Compound; Space group; System; Method; Remark; Result
Si₀.₅Ge₀.₅(100)-(2×1):H (one H per dimer atom); -; etch step H2O2(g) → H2O (near the surface, with no covalent bond to it) + O (on the site's neighbour Si and a further Ge), with the surface's Si-Ge parted (the first reaction of H2O2 near the Si-Si back bond of (*Ge)(*GeH)(*Si)SiH), near the site: one Si that starts bonded to Si at 2.36, Si at 2.36, Si at 2.39 and Ge at 2.41 Å, 1.22 nm² cell; r²SCAN+rVV10; one random arrangement of the alloy; "change in surface-normal dipole per cell at the TS vs. the pre-reaction surface (outward positive) 0.08 e Å; transition-state Hirshfeld charge of the reacting silicon atom 0.05 e; dipole change Δμ per cell along the outward surface normal (adsorbed-product state minus starting surface) -0.01 e Å"
Si(111), with one H on each top Si atom; -; etch step (*Si)SiH2F + H(g) → *Si• + SiH3F(g) (H• breaking the last Si-Si back bond), 1.15 nm² cell; HSE06-D3(BJ)//r²SCAN+rVV10; its k-points omit Γ, so the gap may be too wide; "calculated energy gap E_g of the thin slab with its surface states prior to the reaction 1.85 eV; highest occupied orbital energy of the initial slab on the absolute vacuum scale -5.43 eV; slab conduction band minimum (CBM) including surface states, relative to vacuum, before reaction -3.57 eV; calculated thin-slab band gap including surface states after the reaction step and removal of any gaseous product 1.50 eV; slab HOMO energy vs. vacuum after reaction, with any gas-phase product removed -5.30 eV; bottom of the slab's unoccupied states relative to vacuum at the end of the step, with any evolved gas removed -3.80 eV"
amorphous In-Ga-Zn oxide (In:Ga:Zn = 1:4:1); -; O atom (bonded to 2 Ga and 1 Zn at 1.85 to 1.97 Å), defect-free, quenched sample 6; LAK on r²SCAN geometries; "such values missed their lab check; a learned potential made the glass"; C_Q(¹⁷O) 4.52 MHz
near-interface O vacancy in polar-face SiO₂/4H-SiC interface model 3; -; in a-SiO₂ 2.7 Å from interface 1, the Si-face 4H-SiC(0001)/a-SiO₂ interface, site bound to 2 Si; HSE06; "one site in one model; this method missed its lab check"; "thermodynamic transition level ε(+2/0) relative to the 4H-SiC valence band maximum 0.67 eV; +2/0 transition level below the CBM of 4H-SiC 2.47 eV; (+2/0) charge transition level above the VBM of amorphous SiO₂ 3.27 eV; (+2/0) charge transition level below the CBM of amorphous SiO₂ 4.21 eV"
O interstitial near the interfaces of Hf₀.₅Zr₀.₅O₂ on SiO₂ on Si(001); -; in amorphous SiO₂, 0.9 Å from interface 1 (SiO₂ on the top Si(001) surface), bonded to 2 Si for q = +1 and 2 Si for q = -2; TASK; "one site in one model; a metastable level in HSE06; its rebonding leaves an atom further out short of a bond; the defect moves or rebonds away from this site; not converged with the cell's size; the same calculation in HSE06 missed its lab check"; defect level (0/-1) above E_V of silicon 0.63 eV
non-crystalline SiO₂ having 1.4 free OH groups per nm² of surface; -; one impact of a neutral 5 eV F atom, 0 K slab, normal-incidence trajectory whose line lies 0.34 Å from O 0.6 Å under the top and 1.46 Å from Si 1.2 Å under the top; r²SCAN molecular dynamics; "not checked against measurements; one trajectory, not a mean; a learned potential made the glass"; "z_top − z_F for the F that stays, relaxed, with z_top the host's highest atom -0.3 Å; number of original slab bonds still broken between the remaining atoms after relaxation 0.00; number of new bonds in the slab between the atoms that remain, after relaxing 0.00"
amorphous InGaZnO4 with 6.9 OH per nm²; -; "reaction O-Hf(NEtMe)3* + H2O → O-Hf(NEtMe)2(OH)* + HNEtMe (co-reactant's ligand exchange; following O-H* + Hf(NEtMe)4 → O-Hf(NEtMe)3* + HNEtMe; the grafted Hf is bonded to two O of the surface), 1.16 nm² cell"; transition-state theory on HSE06-D3(BJ)//r²SCAN+rVV10; "r2SCAN+rVV10 missed its lab check on barriers; one patch of a glass that a learned potential made; the products lie above the transition state; the reference surface relaxed to a lower form"; "log10 r (r in s⁻¹ per free site), from the gas phase at 1 Torr and 200 °C 4.9; log10 r (r in s⁻¹ per free site), from the gas phase at 1 Torr and 300 °C 4.5; log10 r (r in s⁻¹ per free site), from the gas phase at 1 Torr and 400 °C 4.2; log10[k(100 °C)/s⁻¹], starting from the adsorbed state 4.9; log10[k(200 °C)/s⁻¹], starting from the adsorbed state 6.6; log10[k(300 °C)/s⁻¹], starting from the adsorbed state 7.7"
pristine Al(100); -; recoil ejection of Al from the surface, out-of-plane outward kick to Al, surface bonds 12 Al-Al, 2.03 Å below the highest atom, 1.27 nm² cell, T 0 K; r²SCAN+rVV10 on r²SCAN geometries; "the same calculation in r2SCAN missed its lab check on differences between elements' cohesive energies; not converged with the k-mesh"; E_removal (neutral Al to infinite separation, unrelaxed) 5.04 eV
α-Ga2O3; R-3c; S on O's site, neutral; HSE06; -; "on-site force constant of S along the softest direction 11.2 eV/Å²; S self-force constant in the principal direction of intermediate stiffness 22.3 eV/Å²; on-site IFC of S (stiffest axis) 29.6 eV/Å²"
first intermediate in the aqueous oxidation of the Si-C bond of Si(OH)F2-CH2SiH3 (a cluster model of SiC or SiCO) by H2O2 with F⁻; -; "3 further explicit waters, etchant at 1 mol/L, its parts already together, multistep oxidation; at this point: adduct"; B3LYP-D4/C-PCM; -; Si–C_LG distance (LG: leaving group) 1.869 Å
aqueous Mo-O scission with HF₂⁻ as the etching species (MoO₂(OH)-OMoO₂OH cluster for MoO₃); -; with 4 extra explicit water molecules and 1 M etchant, route where the new group first attaches to the metal; r²SCAN-D4/SMD//B3LYP-D4; "this method missed its lab check; the change with temperature is unreliable; the metal has fewer neighbors than in many solids, so may react far more easily than its film; the metal may hold too few waters; ωB97M-V's barriers on metals are below measured ones; forms with a further bridge, which can be much lower, were left out"; common logarithm of the transition-state theory (TST) rate per bond per second in 1 molar etchant at 80 °C 8.7
an extra La atom in amorphous W39Si23N38; -; relaxed from the largest voids, mean over sites; r2SCAN; "this method missed its lab check; a learned potential made the glass; the glass settled further at some sites; some hops end in hardly any well; an estimate, as the glass settled further at some sites; single hops understate the barrier to diffusion"; transition-state solution energy for the easiest hop, relative to bulk lanthanum 1.51 eV
SiF₃CH₃* dissociation into CH₃* and SiF₃* on Pt(111); -; -; r²SCAN+rVV10//rev-vdW-DF2; the same calculation in rev-vdW-DF2 missed its lab check; "barrier height from the adsorbed reactant to the transition state 1.05 eV; saddle-point energy with respect to the gaseous reactant 0.61 eV"
diamond-cubic germanium; Fd3̄m; (S_Ge + Bi_Ge) complex, at the measured lattice, charge 0, spin 1/2, about Cs symmetry, nucleus: Bi with 3 Ge at 2.69 to 2.72 Å, part of the defect, 3.58 Å from the atom with the most spin; HSE06; "this charge is never the stable one; sensitive to the k-mesh; the isotropic part lacks core polarization"; "²⁰⁹Bi hyperfine coupling, principal component smallest in absolute value 287 MHz; ²⁰⁹Bi A_yy (principal hyperfine value intermediate in magnitude) 307 MHz; largest-magnitude principal value of the ²⁰⁹Bi hyperfine tensor 319 MHz"
ZB indium phosphide; -; Ni_In, q = -1, S = 2/2, without phonon–carrier scattering, n_def = 1×10²⁰ cm⁻³; PBEsol (partly with r²SCAN force constants) + T-matrix and Boltzmann transport; "the same calculation in r2SCAN missed its lab check on dopants that give free carriers; leaves out scattering by the defect's spin or reorientation; from a small supercell, whose images affect the defect strongly; sensitive to a small gap between the defect's levels"; lattice thermal conductivity κ_L at 300 K in the mass-only approximation for defect scattering 35.2 W/(m·K)
amorphous indium zinc oxide with an atomic In:Zn ratio of 1:3; -; "In atom (bonded to 6 O; 3.70 Å from the defect) at an O vacancy holding one H (charge -1; as H on metal; the missing O was bonded to 3 In and 1 Zn; nearest metals Zn at 1.8 Å, In at 1.9 Å, Zn at 2.0 Å, In at 2.8 Å and In at 3.7 Å)"; LAK on r²SCAN geometries; "such values missed their lab check, which had only other elements; a learned potential made the glass; it may ionize in a larger cell; metals trap two of the electrons, and in HSE06 such forms are almost never as stable as charge +1; includes a lasting rearrangement of the glass"; C_Q(¹¹⁵In) 138 MHz
polar orthorhombic (space group No. 29) HfO₂ co-substituted with Y (6.25% of cation sites) and Ce (3.12% of cation sites) plus compensating O-site vacancies (1.56% of O sites); -; fully relaxed, one Hf₂₉Y₂CeO₆₃ special quasirandom structure (SQS), single-domain, x_1 along the long axis and x_3 along P, with P referenced to fluorite; r2SCAN; not checked against measurements; "elastic stiffness coefficient c11 (Voigt notation) 360 GPa; elastic stiffness coefficient c22 (Voigt notation) 391 GPa; elastic stiffness coefficient c33 (Voigt notation) 391 GPa; elastic stiffness coefficient c23 (Voigt notation) 128 GPa; elastic stiffness coefficient c13 (Voigt notation) 111 GPa; elastic stiffness coefficient c12 (Voigt notation) 140 GPa"
bare Pd(111) surface; -; "C atom (bonded to 3 H and C; one of 2 alike) of intact adsorbed acetylacetone (enol), surface coverage 0.95 nm⁻²"; r²SCAN ΔSCF on r²SCAN+rVV10 geometries; not checked against measurements; "core-level C 1s binding-energy shift (relative to C bonded to 3 H and C in gaseous Hacac, a mean over 2 such atoms, after adding the adsorbate-free surface's work function) -1.45 eV; initial-state part of the C 1s shift (relative to C bonded to 3 H and C in gaseous Hacac, a mean over 2 such atoms, after adding the adsorbate-free surface's work function) 0.89 eV; final-state (screening) part of the C 1s shift (relative to C bonded to 3 H and C in gaseous Hacac, a mean over 2 such atoms, after adding the adsorbate-free surface's work function) -2.34 eV"
the reactant complex of the gas-phase protolysis Rh(hfac)(CO)2 + (CH3)2NNH2 → Rh(CH3N(CH3)NH)(CO)2 + Hhfac; -; "singlet; Hhfac: hexafluoroacetylacetone (enol), hfac: hexafluoroacetylacetonate"; ωB97X-D3(BJ); -; "S − ΣS(free reactants) at 298 K, 1 bar -178.5 J/(mol K); Hirshfeld group charge Q of the atoms originating from the first reactant -0.22 e"
CH₃N(CH)CH₃(a) → CH₃N(CH)CH₂(a) + H(a) on RuAl(110)-Al/Ru; -; -; rev-vdW-DF2; this method missed its lab check; barrier height from the adsorbed reactant to the transition state 0.66 eV
SiH3 adsorbed on Si-terminated CoSi2(111) precovered with 3.4 (EtCp) per nm²; -; 1.49 nm² cell; optB88-vdW//rev-vdW-DF2; "the same calculation in rev-vdW-DF2 missed its lab check on clean surfaces; the surface itself rearranges; the layer has a lower arrangement that the search missed"; formation energy w.r.t. SiH₄(g) + H₂(g) -0.91 eV
In₂S₃ bilayer (α-In₂Se₃ type) with the upper layer fourfold side down on the lower layer fourfold side up, sliding from AcBbA BcCaB to AcBbA CaAbC; -; atomic planes listed from the bottom, A/B/C for anions and a/b/c for cations; optB86b-vdW; "not checked against measurements; a layer's own planes slip at some shifts, so it may keep its form only by symmetry; this method probably binds layers somewhat too strongly"; interlayer binding energy 18.97 meV/Å²
amorphous In-Ga-Zn oxide (In:Ga:Zn = 3:1:1); -; "O atom (bonded to 3 In and 1 Zn; 2.80 Å from the defect) at an O vacancy holding one H (charge -1; as H on metal; the missing O was bonded to 4 In; nearest metals In at 2.1 Å, In at 2.1 Å, In at 2.5 Å, In at 2.6 Å and In at 2.8 Å)"; r2SCAN; "such values missed their lab check; a learned potential made the glass; it may ionize in a larger cell; metals trap two of the electrons, and in HSE06 such forms are almost never as stable as charge +1"; "C_Q(¹⁷O) -1.67 MHz; asymmetry η_Q of the quadrupole coupling tensor 0.52"
the gas-phase ligand exchange Ti(CH3)Cl3 + Al(C2H5)3 → Ti(C2H5)Cl3 + Al(C2H5)2(CH3); -; -; transition-state theory with Eckart tunneling on ωB97M-V//ωB97X-D3(BJ); not checked against measurements; "log₁₀ of the second-order rate constant (cm³ molecule⁻¹ s⁻¹) in the infinite-pressure limit at 100 °C -18.5; log₁₀ of the second-order rate constant (cm³ molecule⁻¹ s⁻¹) in the infinite-pressure limit at 200 °C -18.0; log₁₀ of the second-order rate constant (cm³ molecule⁻¹ s⁻¹) in the infinite-pressure limit at 300 °C -17.7; log₁₀ of the second-order rate constant (cm³ molecule⁻¹ s⁻¹) in the infinite-pressure limit at 400 °C -17.4"
amorphous indium gallium oxide with an atomic In:Ga ratio of 1:5; -; "In atom (bonded to 5 O; 3.13 Å from the defect) at interstitial H (charge +1; as a hydroxyl; nearest metals Ga at 2.3 Å, Ga at 2.5 Å, Ga at 2.7 Å, In at 2.9 Å and In at 3.1 Å)"; r2SCAN; "such values missed their lab check, which had only other elements; a learned potential made the glass"; "C_Q(¹¹⁵In) 286 MHz; asymmetry η_Q of the quadrupole coupling tensor 0.48"
cubic yttrium oxide; Ia3̄; Co_Y, at the Y site with 6 O neighbors (average distance 2.28 Å), spin moment 3 μB in the +1 charge state and 4 μB in the 0 charge state, with the +1 charge state in a metastable structure; DD-r²SCAN; "the same atoms are lower as another defect; the host also self-traps holes; from an extrapolated curve; such barriers missed their lab check, and real ones can be far lower"; classical barrier to hole trapping by the defect in charge state 0, from configuration-coordinate curves 0.01 eV
bixbyite indium oxide; Ia3̄; Pb_In, In(C2) site, q = +1, without phonon-carrier scattering, n_def = 1e20 cm⁻³; HSE06 (partly with r²SCAN force constants) + T-matrix and Boltzmann transport; the same calculation in r2SCAN missed its lab check on dopants that give free carriers; "mean inverse phonon lifetime at 0.5 THz from the defect mass difference alone 0.0098 ns⁻¹; mean inverse phonon lifetime at 1 THz from the defect mass difference alone 0.17 ns⁻¹; mean inverse phonon lifetime at 1.5 THz from the defect mass difference alone 1.1 ns⁻¹; mean inverse phonon lifetime at 2 THz from the defect mass difference alone 5.6 ns⁻¹; mean inverse phonon lifetime at 3 THz from the defect mass difference alone 34 ns⁻¹; mean inverse phonon lifetime at 4 THz from the defect mass difference alone 31 ns⁻¹"
LiF (lithium fluoride); Fm3̄m; tensile axis ∥ [111], all other σ_ij = 0; r2SCAN; -; ε_trans (⊥ load, ⊥ [11̄0]) at ε_axial = +15% -0.9 %
CaMgSi₂O₆ (amorphous); -; one He atom, lowest-energy interstitial site of one cell, centre 2.39 Å from the nearest pristine host atom, shortest contact with the host He···Ca 2.43 Å; r²SCAN on r²SCAN+rVV10 geometries; "not checked against measurements; a learned potential made the glass"; solution energy (relative to the free gas, negative if bound) 0.13 eV
amorphous InGaZnO_x (In/Ga/Zn molar ratio 4/1/1); -; O atom (neighbours In at 2.06 Å (which has 5 O), In at 2.10 Å (6 O), In at 2.15 Å (6 O), In at 2.23 Å (5 O)), undefected host, quenched structure no. 6, broadening width 1 eV, energies corrected to reproduce the experimental peak in ZnO; r²SCAN with half a core hole; "not checked against measurements; a learned potential made the glass"; "O K-edge absorption cross section at the 1st of 3 peaks 1.12 Mb; oxygen K-edge photoabsorption cross section at peak 2 of 3 1.14 Mb; O K-edge XANES peak cross-section (peak 3 of 3) 0.36 Mb"
polar orthorhombic (Pca21) Hf0.25Zr0.75O2 with Y on 6.25% of the cation sites and compensating vacancies on 1.56% of the O sites; -; stress-free, one quasi-random Zr23Hf7Y2O63 cell, uniform polarization reversal through the tetragonal structure; r²SCAN+rVV10; not checked against measurements; "polarisation switching barrier 36.4 meV per formula unit; reaction energy of polarization switching, E_final − E_initial, without dopant rearrangement 14.7 meV per formula unit; spontaneous polarization P_s (half the switched charge along c) 48.4 μC cm⁻²"
corundum (alumina); -; Niᵢ, charge +2, spin 1, about S6 symmetry, nucleus: O with 4 Al at 1.90 to 2.08 Å and 1 Ni at 1.97 Å, 1.97 Å from the atom with the most spin, mean of 6 alike; r²SCAN on HSE06 geometries; -; "¹⁷O C_Q 2.12 MHz; net spin within the atom's Voronoi cell 0.070 electrons"